Simulation summary

Calculations on Cu$_{3}$GdBa$_{2}$O$_{6}$ [P4/mmm, no. 123] with r2SCAN+U yield an integrated intensity of the strongest infrared band of 1781 km/mol per formula unit, a total integrated infrared absorption intensity per unit volume of 39.96 km/mol per Å³, a fraction of the total IR intensity in the strongest line of 25 % and a highest zone-centre vibrational wavenumber excluding the longitudinal-optical (LO) shift of 631 cm^-1.
With r2SCAN+rVV10, we obtain for cubic perovskite MgAgF$_{3}$ an integrated intensity of the strongest infrared band of 497 km/mol per formula unit, a total integrated infrared absorption intensity per unit volume of 20.14 km/mol per Å³, a fraction of the total IR intensity in the strongest line of 42 % and a highest zone-centre vibrational wavenumber excluding the longitudinal-optical (LO) shift of 560 cm^-1.
Calculations on Mn$_{3}$Ni$_{2}$O$_{8}$ [Pmn2$_{1}$, no. 31] with r2SCAN+U yield an integrated intensity of the strongest infrared band of 1480 km/mol per formula unit, a total integrated infrared absorption intensity per unit volume of 79.80 km/mol per Å³, a fraction of the total IR intensity in the strongest line of 14 % and a highest zone-centre vibrational wavenumber excluding the longitudinal-optical (LO) shift of 741 cm^-1.
With r2SCAN+U+rVV10, we obtain for Cr2WO6 [Pbcn] an integrated intensity of the strongest infrared band of 1485 km/mol per formula unit, a total integrated infrared absorption intensity per unit volume of 109.77 km/mol per Å³, a fraction of the total IR intensity in the strongest line of 15 % and a highest zone-centre vibrational wavenumber excluding the longitudinal-optical (LO) shift of 872 cm^-1.
Calculations on CaMn2O4 [Pbcm] with r2SCAN+U yield an integrated intensity of the strongest infrared band of 1242 km/mol per formula unit, a total integrated infrared absorption intensity per unit volume of 74.85 km/mol per Å³, a fraction of the total IR intensity in the strongest line of 22 % and a highest zone-centre vibrational wavenumber excluding the longitudinal-optical (LO) shift of 717 cm^-1.
With r2SCAN+U+rVV10, we obtain for Fe$_{2}$O$_{4}$B [P2$_{1}$/c, no. 14] an integrated intensity of the strongest infrared band of 1554 km/mol per formula unit, a total integrated infrared absorption intensity per unit volume of 91.10 km/mol per Å³, a fraction of the total IR intensity in the strongest line of 25 % and a highest zone-centre vibrational wavenumber excluding the longitudinal-optical (LO) shift of 1371 cm^-1.
Calculations on LiBaCu4V3O13 [P21/m] with r2SCAN+U yield an integrated intensity of the strongest infrared band of 1927 km/mol per formula unit, a total integrated infrared absorption intensity per unit volume of 64.65 km/mol per Å³, a fraction of the total IR intensity in the strongest line of 11 % and a highest zone-centre vibrational wavenumber excluding the longitudinal-optical (LO) shift of 939 cm^-1.
Calculations on NiCaSi$_{2}$O$_{6}$ [C2/c, no. 15] with r2SCAN+U yield an integrated intensity of the strongest infrared band of 1068 km/mol per formula unit, a total integrated infrared absorption intensity per unit volume of 64.12 km/mol per Å³, a fraction of the total IR intensity in the strongest line of 15 % and a highest zone-centre vibrational wavenumber excluding the longitudinal-optical (LO) shift of 1047 cm^-1.